Calculations on ScMn6Al2Ge4 (scandium manganese aluminum germanide) (space group P-6m2) (AFM, alternating (10-11) planes) with TASK yield a net magnetic moment μ of 0.0 μB per atom.
Calculations on intermetallic Co3PtNi2 (space group P2/m) with TM yield a net magnetic moment μ of 1.2 μB per atom.